- orthorhombic Zr₃GeN [Cmcm]: AM05 DOS near E_F (about ±0.4 eV) 0.481 states/eV per atom